First-principles data

amorphous Ga-Zn oxide (Ga:Zn = 1:5), O atom (bonded to 1 Ga and 2 Zn; 3.58 Å from the defect) at interstitial H (charge -1; as a hydroxyl; nearest metals Ga at 2.4 Å, Zn at 2.5 Å, Zn at 2.5 Å, Zn at 2.6 Å and Zn at 3.0 Å) / HSE06 on r²SCAN geometries (remark: such values missed their lab check; a learned potential made the glass; it may ionize in a larger cell; metals trap two of the electrons, and in HSE06 such forms are almost never as stable as charge +1; includes a lasting rearrangement of the glass) / C_Q(¹⁷O): 5.37 MHz
θ-alumina (space group C2/m), N substitutional on O (N(O)), most stable geometry for each charge state / DD-r²SCAN (remark: not checked against measurements) / lowest principal elastic dipole moment at charge +1 and EF = Ev (positive sign: defect expands the lattice): -9.0 eV / intermediate principal component of the defect elastic dipole in charge state +1, Fermi energy at the valence-band maximum, positive for a defect that expands the host: 6.9 eV / highest principal component of the elastic dipole tensor, P_max (charge state +1, Fermi level at the valence band maximum, positive for expansion of the host): 12.8 eV
OH-terminated amorphous SiO2 (4.1 OH/nm²), reaction O-H* + O-TaCl4* → (O)2TaCl3* + HCl (later ligand exchange; following O-H* + TaCl5 → O-TaCl4* + HCl; the grafted Ta is bonded to one O and one OH of the surface), periodic surface cell, 1.45 nm² / transition-state theory on r²SCAN+rVV10 (remark: this method missed its lab check on barriers; a higher saddle may lie on the way; one patch of a glass that a learned potential made; the products lie above the transition state; the saddle may be that of another motion) / log10[k(100 °C)/s⁻¹]: 7.4 / log10[k(200 °C)/s⁻¹]: 8.5 / log10[k(300 °C)/s⁻¹]: 9.2 / log10[k(400 °C)/s⁻¹]: 9.8
a-HfO2 with a surface OH coverage of 6.7 per nm², reaction O-[C6H11]* + Ru(EtCp)2 → O-Ru(EtCp)* + [C6H11]EtCp (Ru(EtCp)2 = bis(ethylcyclopentadienyl)ruthenium) at a full inhibitor layer of 3-hexyne (bound by hexyne + H* → C6H11*; 2.5 per nm²), less one molecule per cell,, in-plane cell area 1.19 nm², pressure of the gas 10 Pa / transition-state theory on HSE06-D3(BJ)//r²SCAN+rVV10 (remark: not checked against measurements; crowded by its periodic images; one patch of a glass that a learned potential made; with estimated vibrations) / lg(k/s⁻¹) for the reaction starting from the adsorbed state, 250 °C: -24.0
W impurity at the bcc Mo Σ9 (114)[1-10] symmetric tilt GB, Mo-site substitution, solute areal density 2.37 nm⁻² / PBEsol + Landauer transport (remark: the same calculation in r2SCAN missed its lab check on pure metals' clean boundaries; the solute hardly binds there; the solute's site lies off the boundary plane; may not be converged) / solute contribution to the specific grain boundary resistance: 0.018 fΩ m² / ASR (area-specific resistance): 0.857 fΩ m² / average probability of electron reflection: 52.1 % / Landauer conductance divided by cross-sectional area: 0.6075 ×10¹⁵ S/m²
Cl/Si(001)-(2×1) with one subsurface C atom under the active site, reaction GeH4(g) + Cl* → H* + GeH3Cl(g) (exchange with a surface group; the two bonds swap partners) at a surface Si atom, periodic surface cell, 2.36 nm² / transition-state theory on RPBE//r²SCAN+rVV10 (remark: not checked against measurements) / log10(rate/s⁻¹) per free site from the gas at 1 Torr, 400 °C: -14.1 / log10(rate/s⁻¹) per free site from the gas at 1 Torr, 600 °C: -10.2 / log10(rate/s⁻¹) per free site from the gas at 1 Torr, 800 °C: -7.7 / log10(rate/s⁻¹) per free site from the gas at 1 Torr, 1000 °C: -6.0
gas-phase reaction Nb(OEt)5 + HF → NbF(OEt)4 + EtOH / r²SCAN-D4//PBE0-D3(BJ) (remark: not checked against measurements; the reactants first form a complex; a lower saddle may have been missed; the barrier from the reactants' complex may be much higher) / ΔH^‡ at 298 K for one step, referenced to isolated reactants: -44.5 kJ/mol
reaction cyclo[CH(SiI)CHCHCHCH]* → (Cp)* + SiI* on Sc/Si-terminated ScSi(010) (axes c < a < b) / harmonic transition-state theory on r²SCAN+rVV10//rev-vdW-DF2 (remark: the same calculation in rev-vdW-DF2 missed its lab check on barriers; the program warned about an electronic state; the path may rise further; a lower path, on which other bonds change too, may exist; the barrier may be far too high, as the path may not begin at the reactant's lowest pose; only an estimate, as no saddle converged) / log10 of the site-normalized backward rate constant in s⁻¹ at unit coverages, 300 °C: -14.3
isolated Zn⁰–Xe⁰ atom pair, lowest state identified, atoms colliding head-on, vs. initial relative kinetic energy / scalar-relativistic PBE0 (remark: not checked against measurements) / minimum internuclear distance at a collision energy of 1 eV: 2.578 Å / minimum internuclear distance at a collision energy of 3 eV: 2.170 Å / minimum internuclear distance at a collision energy of 10 eV: 1.767 Å / minimum internuclear distance at a collision energy of 30 eV: 1.445 Å / minimum internuclear distance at a collision energy of 100 eV: 1.131 Å / minimum internuclear distance at a collision energy of 300 eV: 0.889 Å
Y-decorated O vacancy (2 adjacent Hf replaced with 2 Y) in the vicinity of the a-HfO2-on-a-InGaZnO4 interface, in the amorphous HfO2, 0.0 Å away from interface 1 / TASK (remark: one site in one model; a metastable level in HSE06; includes a wider rearrangement of the stack; the same calculation in HSE06 missed its lab check) / (-1/-2) charge transition level above the VBM of amorphous InGaZnO4: 1.87 eV
single Pt atom on free-standing graphene with a C monovacancy, at its adsorption site / r²SCAN+rVV10 / q_Bader(Pt): 0.30 e / Hirshfeld spin population of Pt, N↑ − N↓: 0.00 Bohr magnetons / spin moment of the whole cell (N↑ − N↓): 0 Bohr magnetons / distance of closest approach between Pt and C atoms: 1.92 Å
the reaction CO2* → CO* + O* on Ru(10-15) precovered with 8.9 O per nm², 1.35 nm² cell / RPBE//rev-vdW-DF2 (remark: the barrier may be too high, as the path starts above the reactants' lowest state; the layer rearranges into a higher form than its reference, and a lower one may exist; the search may have missed a lower arrangement of the layer; the reactant is unbound in this method, so this means little) / transition-state energy relative to the adsorbed reactant: 1.37 eV
gaseous SnCl3(SH) / PBE0-D3(BJ) / molecular dipole: 1.68 D / E_HOMO: -8.49 eV / calculated E_LUMO − E_HOMO: 5.61 eV / ZPVE: 33.4 kJ/mol / standard molar entropy at 298 K: 400 J/(mol K) / harmonic wavenumber of the strongest infrared band: 392 1/cm
SiH2SiH2(ads) → 2 SiH2(ads) on Mo3Si(110) with Si termination / optB88-vdW//rev-vdW-DF2 (remark: not checked against measurements) / reaction energy with each species adsorbed separately: -0.23 eV
gaseous PtI2, name: platinum diiodide / r²SCAN-D4//ωB97X-D3(BJ) (remark: not checked against measurements) / adiabatic electron affinity EA_ad: 3.24 eV
CH3N on Si-terminated HfSi(210) (b < c < a setting) / optB88-vdW//rev-vdW-DF2 (remark: the same calculation in rev-vdW-DF2 missed its lab check) / formation energy (gas-phase references: CH4, NH3, H2): -0.34 eV
gas-phase dissociation SiF2(NHMe)⁺ → SiF(NHMe)⁺ + F / ωB97M-V//ωB97X-D3(BJ) (remark: not checked against measurements) / 0 K dissociation energy: 6.25 eV
P_Al at the Σ5 (310)[001] STGB of CsCl-type RuAl, Γ = 1/0.84 atoms/nm² / GGA-PBEsol (remark: not checked against measurements) / ΔW_sep per solute atom (Rice-Wang), solute at the most stable site of either fracture surface, negative for embrittlement: 0.08 eV
gas-phase reaction WOCl4(py) → WOCl4 + pyridine, py: pyridine / a collision-limit estimate on ωB97M-V//PBE0-D3(BJ) (remark: not checked against measurements) / upper bound on log10(k∞/s⁻¹) at 200 °C: 7.9 / upper bound on log10(k∞/s⁻¹) at 300 °C: 9.8 / upper bound on log10(k∞/s⁻¹) at 400 °C: 11.1
silicon (100) (clean p(2×2) buckled-dimer starting surface, added fluorine coverage 13.5 nm⁻²), one impact of a neutral 25 eV Ar atom, incident along the normal, aimed at a point 0.1 Å from the middle of the widest gap between the top atoms, on a line that passes 1.44 Å from F 0.5 Å below the top and 0.89 Å from Si 3.5 Å below the top, slab at 0 K / r²SCAN molecular dynamics (remark: not checked against measurements; one trajectory, not a mean) / final kinetic energy of the scattered Ar atom: 0.52 eV / E_out/Ein for reflected Ar: 2.1 % / kinetic energy of the SiF2 ejected from the front: 0.81 eV / exit angle of the SiF2 ejected from the front (from the normal): 5 degrees / rotational and vibrational kinetic energy of the SiF2 ejected from the front (as it comes clear): 0.15 eV / angle of reflection θr of Ar relative to the normal: 1 degrees
near-interface oxygen vacancy in a-ZrO2/a-Al2O3, 0.9 Å into the amorphous Al2O3 from interface 1, total charge +1, reaction: H in the O vacancy → the vacancy + H on a nearby anion / r²SCAN (remark: one path at one site in one model; not checked against measurements) / forward reaction barrier: 3.13 eV
pristine TiN (100) facet, surface Ti atom (bonded to 5 N, and to C of the adsorbate; 0.1 Å above the adsorbate-free surface's top heavy atom) beside intact adsorbed Mo(CO)6, adsorption density 0.86 nm⁻² / PBEsol ΔSCF on r²SCAN+rVV10 geometries (remark: its lab check passed, but had no case like this) / Ti 2p3/2 CLS relative to the substrate component: -0.07 eV
SiHF2* -> SiHF* + F* on PtSi(011) with Si termination, in the b < a < c setting / r²SCAN+rVV10//rev-vdW-DF2 (remark: not checked against measurements) / reaction energy with each species adsorbed separately: -0.21 eV
Si0.5Ge0.5(100)-(2×1), with one H on each dimer atom, etch step (*Si)2SiF2 + HF(g) → (*Si)SiF3 + *SiH (HF breaking the Si-Si back bond; once the site has reacted with 1 HF), at the Si that starts bonded to F at 1.60, F at 1.61, Si at 2.34 and Si at 2.35 Å, whose 2.35 Å bond breaks, 1.22 nm² cell / transition-state theory on RPBE//r²SCAN+rVV10 (remark: r2SCAN+rVV10 missed its lab check on barriers; a lower path may exist; one random arrangement of the alloy) / log10(r/s⁻¹) for barrier crossing per vacant site from the gas at 1 Torr and 25 °C: -22.9 / log10(r/s⁻¹) for barrier crossing per vacant site from the gas at 1 Torr and 250 °C: -11.8 / log10(r/s⁻¹) for barrier crossing per vacant site from the gas at 1 Torr and 600 °C: -5.7